Calculated properties

formula & space group & case & functional & remark & result & measured \\
\hline
CuBS$_2$ & I$\bar{4}$2d & - & PBEsol & - & low-frequency dielectric constant 9.7 & - \\
Au$_3$PS$_4$ & I$\bar{4}$2m & - & LDA & doubtful: it includes the strain energy of another functional's geometry & formation energy per atom -0.03 eV/atom & - \\
TlSe-type In$_{0.5}$Ga$_{0.5}$Se & - & - & HSE06 & - & calculated minimum direct energy gap 0.345 eV & - \\
Al$_3$Pt$_4$Ti & I4/mmm & at the lattice parameters of TiRu$_4$Al$_3$ & HSE06 & - & density of states within about 0.2 eV of the Fermi energy 0.291 states/eV per atom & - \\
PdK$_2$H$_2$ & I4/mmm & - & PET-OMat-S (machine-learned potential) & - & min. optical phonon freq. at Γ (imag. as negative) 78.44 1/cm & - \\
In$_5$NP$_4$ & R3m & - & PBEsol & - & stiffness matrix element C44 27.80 GPa; Poisson's ratio (Voigt–Reuss–Hill average) 0.313; estimated Vickers hardness (empirical correlation) 4.665 GPa; longitudinal wave velocity of the polycrystalline aggregate 4.727 km s⁻¹; polycrystalline transverse sound velocity 2.468 km s⁻¹; elastic Debye temperature θ$_D$ 287.8 K & - \\
Be4CdTe5 & I-4m2 & -1.6% uniaxial strain along [001] & PBEsol & without LO-TO splitting & maximum zone-center phonon frequency (no LO-TO splitting) 515 1/cm & - \\
B19 WIr & Pmma & - & MS1 & - & calculated band gap 0.00 eV & - \\
InGaBAs3 & Imm2 & - & LDA & - & average volume per atom 20.4 Å^3/atom & - \\
chalcopyrite cadmium tin arsenide & - & (100) plane strained biaxially by -1% & HISS & - & calculated band gap 0.66 eV & unstrained CdSnAs2 (chalcopyrite, I-42d): band gap 0.26 eV \\
Ru$_2$O$_5$ & C2/m & - & r2SCAN & - & average volume per atom 12.6 Å^3/atom & - \\
CdMgSSe & P3m1 & (0001) plane strained biaxially by -0.5% & TASK & - & calculated band gap 3.09 eV & - \\
ilmenite-type manganese metastannate & R$\bar{3}$ & - & PBEsol & not the ground state & density of states within about 0.2 eV of the Fermi energy 0.332 states/eV per atom; near-E$_F$ spin polarization 99.78 %; highest spin moment of any atom 4.215 Bohr magnetons & - \\
SnHgLi$_2$SeTe$_3$ & Cm & uniaxial strain ε = +2.4% along [010] & PET-OMat-S (machine-learned potential) & without LO-TO splitting & maximum zone-center phonon frequency (no LO-TO splitting) 336 1/cm & - \\
HfCuAgSe$_3$ & Cmcm & at the lattice parameters of InCuHfSe$_3$ & optB86b-vdW & doubtful: the gap is so narrow that the bands may be crossed or inverted & calculated band gap 0.07 eV & - \\
Cd3PClI2 & Pm & - & PBEsol & - & min. optical phonon freq. at Γ (imag. as negative) 24.43 1/cm & - \\
CdRb$_2$FCl$_3$ & Immm & - & PBEsol & - & electron effective mass 0.46 m_e & - \\
NiAs-type scandium monotelluride & - & (11$\bar{2}$0) plane strained biaxially by -1% & HSE06 & without LO-TO splitting & maximum zone-center phonon frequency (no LO-TO splitting) 222 1/cm & - \\
Sc5Nb2O12 & C2/m & -1.5% biaxial strain in the (100) plane, other dimensions held & PBEsol+DMFT & - & calculated band gap 0.00 eV & - \\
SeO2 & P212121 & - & HSE06 & doubtful: it includes the strain energy of another functional's geometry & formation energy per atom -0.59 eV/atom & SeO2 (P42/mbc): formation enthalpy -230 kJ/mol (298 K) \\
GaAgSc$_2$ & P4/mmm & - & PET-OMAD-S (machine-learned potential) & - & average volume per atom 18.8 Å^3/atom & - \\
CuAuZr$_2$ & P4/mmm & - & PBEsol & - & mean Fermi speed 2.590 10⁵ m/s; VRH shear modulus G 19.24 GPa; aggregate Young's modulus Y (VRH) 55.20 GPa; stiffness matrix element C11 146.3 GPa; stiffness matrix element C12 137.2 GPa; stiffness matrix element C13 136.7 GPa & - \\
ordered Hf$_{0.5}$Ti$_{0.5}$B$_2$ & P6/mmm & - & r2SCAN & - & mass density 8.110 g/cm³; mean nearest-neighbour distance 2.002 Å; lattice parameter a 3.083 Å; length of lattice vector c 6.706 Å; average Ti-site bond length (12 nearest neighbors) 2.388 Å & - \\
ScLi$_2$O$_6$Cl & R$\bar{3}$ & - & MACE-MPA-0 (machine-learned potential) & - & formation energy per atom -1.18 eV/atom & - \\